r²SCAN+rVV10 gives the band of the torsion of OH bonded to Si (mixed with the Si-O stretch of OH bonded to Hf and Si; one mode per cell) at the reacting site before the step Hf-O-H* + SiH3(NiPr2) → Hf-O-SiH3* + HNiPr2 (earlier: HfCl4 binds at O-H and loses Cl as HCl, then H2O replaces the grafted group's Cl with OH, releasing HCl (three times)) on low-cristobalite SiO2(101) (single-silanol coverage: 4.9 nm⁻²) (in-plane cell area of 1.6 nm²) a share of the named motion in the band of 29 %.

r²SCAN+rVV10 gives the band of the antisymmetric deformation of CH3 bonded to N (mixed with the antisymmetric deformation of CH3 bonded to C; the lower in wavenumber of 2 such; 3 modes per cell) at the reacting site after the step O-H* + Hf(NEtMe)4 → O-Hf(NEtMe)3* + HNEtMe on 2×1-reconstructed (100) face of silicon with each row consisting of identically oriented OH–Si–Si–H dimers (in-plane cell area of 1.2 nm²) (remark: the product may have lower forms) a share of the named motion in the band of 68 %.